Ti₂FeSi₂(1 0 0) slab [P4/mbm, no. 127], 9.0 Å thick film
functional: DFT-PBEsol
E_vac − EF: 4.25 eV

TiPt2Zn2 [C2/m], (100) surface, 9.2 Å film
functional: DFT-PBEsol
E_vac − EF: 4.34 eV

Zn₃CaGe₂(1 1 0) slab [C2/m, no. 12], 7.8 Å thick film
functional: DFT (LDA)
E_vac − EF: 3.51 eV

B2 RuV(1 1 0) slab, 8.4 Å thick film
functional: HSE12s
E_vac − EF: 4.71 eV

ZnAu₃Y₄(1 1 0) slab [P4/mmm, no. 123], 12.6 Å thick film
functional: vdW-DF-cx
E_vac − EF: 2.85 eV

Mn₂La₂CGe₂(0 1 0) slab [C2/m, no. 12], 10.2 Å thick film
functional: HISS
remark: doubtful
E_vac − EF: 3.50 eV

RhV₇(1 0 0) slab [I4/mmm, no. 139], 8.4 Å thick film
functional: r²SCAN+SOC
E_vac − EF: 4.71 eV

La8Zn [I4/mmm], (110) surface, 7.5 Å film
functional: DFT-r2SCAN
E_vac − EF: 2.89 eV

YCaO₄(0 1 0) slab [Cm, no. 8], 5.6 Å thick film
functional: SOGGA
E_vac − EF: 4.82 eV

AgRh₂Si(1 1 0) slab [P4/mmm, no. 123], 4.0 Å thick film
functional: DFT-r2SCAN
E_vac − EF: 4.73 eV

NiSrGe₃(1 0 0) slab [I4mm, no. 107], 6.5 Å thick film
functional: rev-vdW-DF2
E_vac − EF: 4.03 eV

InAg₅Au₄(1 0 0) slab [C2/m, no. 12], 21.7 Å thick film
functional: r²SCAN+D3(BJ)-ATM
remark: doubtful: the k-mesh, or the interpolation on it, may be too coarse
E_vac − EF: 4.41 eV

AlCuCr(0 0 1) slab [P4/nmm, no. 129], 8.4 Å thick film
functional: DFT-HSE06
E_vac − EF: 4.82 eV

Co₃W, (100)-oriented film, ~8 Å thick ({0001} of the parent hexagonal lattice)
functional: DFT-PBEsol
E_vac − EF: 5.17 eV

UBN(1 0 0) slab [Cmcm, no. 63], 5.3 Å thick film
functional: DFT-HSE06
E_vac − EF: 3.32 eV

Pd₄Nb₅As₄(1 1 0) slab [I4/m, no. 87], 22.2 Å thick film
functional: vdW-DF2
E_vac − EF: 4.62 eV

ordered YTe₀.₅Se₀.₅(1 1 0) slab [P4mm, no. 99], 8.7 Å thick film
functional: DFT-r2SCAN
E_vac − EF: 2.75 eV

Cr₅W(1 1 0) slab [C2/m, no. 12], 11.0 Å thick film
functional: optPBE-vdW
E_vac − EF: 4.32 eV

VZrHfS₆, 2D slab
functional: DFT-r2SCAN
E_vac − EF: 6.34 eV

MoW₃V₃(1 0 0) slab [P1̄, no. 2], 9.2 Å thick film
functional: DFT-r2SCAN
E_vac − EF: 4.11 eV

W4B3 [C2/m], (010) surface, 7.7 Å film
functional: DFT-r2SCAN
E_vac − EF: 4.68 eV

Sn₂AgAu₃(0 1 0) slab [Cmcm, no. 63], 7.6 Å thick film
functional: HSE12s
remark: doubtful
E_vac − EF: 4.09 eV

AuNi₃Sb₈(0001) slab [R3̄, no. 148], 3.6 Å thick film
functional: BEEF-vdW
E_vac − EF: 4.45 eV

NiHfSc, (001)-oriented film, ~8 Å thick, indexed on the ordered crystal's axes
functional: DFT-r2SCAN
E_vac − EF: 3.04 eV